Q: What does r²SCAN give for CaSc3Pd4 in P4/mmm, tetragonal?
A: The unscreened plasma frequency is 5.26 eV, the rms Fermi velocity ⟨v_F²⟩^(1/2) is 6.09 ×10⁵ m/s, the λ × ρ0 is 11.5 ×10⁻¹⁶ Ω m², the lowest plasma frequency ωp is 4.50 eV, the largest principal plasma frequency is 5.60 eV and the resistivity–mean free path product along the best axis is 10.3 ×10⁻¹⁶ Ω m².

Q: What does r²SCAN give for MgAuGa in F-43m, cubic?
A: The formation energy per atom is -0.43 eV atom⁻¹.

Task: estimate the r²SCAN result for TiCoPtIn in F-43m, cubic.
Answer: NN Co–In separation 2.72 Å, NN Ti–Co separation 2.72 Å and NN Ti–Pt separation 2.72 Å

Q: What does r²SCAN give for Am2Hf2O7 in Fd-3m, cubic?
A: The NN Hf–O separation is 2.08 Å and the NN Am–O separation is 2.30 Å.

Q: What does r²SCAN give for Ba2Al7Ge in P-4m2, tetragonal?
A: The closest Al–Al contact distance is 2.69 Å, the NN Al–Ge separation is 2.69 Å and the NN Ba–Al separation is 3.54 Å.

Q: What does r²SCAN give for Ca2Ag3AlSn4 in P-4m2, tetragonal?
A: The reflectivity (450 nm) is 58 %, the reflectivity (550 nm) is 51 %, the reflectivity (633 nm) is 47 % and the reflectivity (650 nm) is 48 %.

Task: estimate the r²SCAN result for Sr3CuAg2 in Pnma, orthorhombic.
Answer: unscreened plasma frequency 2.17 eV, rms Fermi velocity ⟨v_F²⟩^(1/2) 3.35 ×10⁵ m/s, λ × ρ0 38.0 ×10⁻¹⁶ Ω m², lowest plasma frequency ωp 1.60 eV, largest principal plasma frequency 3.00 eV and resistivity–mean free path product along the best axis 21.9 ×10⁻¹⁶ Ω m²

Task: estimate the r²SCAN+rVV10 result for CuC10O2N2H8S2 in P-1, triclinic.
Answer: elastic constant C44 11.3 GPa, elastic constant C55 8.6 GPa, elastic constant C66 8.2 GPa, elastic constant C14 0.9 GPa, elastic constant C15 0.1 GPa and elastic constant C16 -0.2 GPa

Q: What does r²SCAN+rVV10 shifted to the HSE06 gap give for KInS2 in C2/c, monoclinic?
A: The n (λ = 589 nm, E at 39° to c) is 2.15, the refractive index for 589 nm light polarised parallel to the b-axis is 2.17 and the index of refraction at 27° to the a-axis for a wavelength of 589 nm is 2.17.

Q: What does r²SCAN give for YSc2Se4 in P2/m?
A: The K0 is 63 GPa.

Q: What does r²SCAN give for platinum digermanide (PtGe2) in Cmce, orthorhombic (remark: metallic, and in good metals electrons carry most of the heat)?
A: The ratio of bulk to shear moduli (K/G) is 4.94, the vl is 3.98 km s⁻¹, the transverse elastic wave velocity vt is 1.59 km s⁻¹, the average sound velocity is 1.80 km s⁻¹, the θD is 207 K and the minimum lattice contribution to the thermal conductivity is 0.59 W/mK.

Q: What does r²SCAN give for La2IrS5 in Pbam, orthorhombic?
A: The magnetic moment per atom is 0.07 Bohr magnetons per atom.

Task: estimate the r²SCAN+rVV10 result for Cs7O2Br3 in I4/mmm, tetragonal.
Answer: average QTAIM charge of Cs 0.79 e, average QTAIM charge of O -1.48 e and average QTAIM charge of Br -0.84 e

Task: estimate the HSE06 result for Cs2RhBr2Cl4 in I4/mmm, tetragonal.
Answer: theoretical Eg 0.83 eV

Task: estimate the r²SCAN result for BaScGa in P4/nmm, tetragonal.
Answer: electric field gradient (EFG) Vzz at barium nuclei -0.99 ×10²¹ V/m², barium electric field gradient (EFG) asymmetry parameter 0.00, unsigned quadrupole coupling constant (QCC) of Ba 5.64 MHz, highest Ba NQR frequency 2.82 MHz, electric field gradient (EFG) Vzz at scandium nuclei 2.63 ×10²¹ V/m² and scandium electric field gradient (EFG) asymmetry parameter 0.00

Q: What does r²SCAN give for ScTa4B6 in Cmmm, orthorhombic (remark: metallic, and in good metals electrons carry most of the heat)?
A: The ratio of bulk to shear moduli (K/G) is 1.21, the vl is 7.06 km s⁻¹, the transverse elastic wave velocity vt is 4.43 km s⁻¹, the average sound velocity is 4.88 km s⁻¹, the θD is 657 K and the minimum lattice contribution to the thermal conductivity is 1.8 W/mK.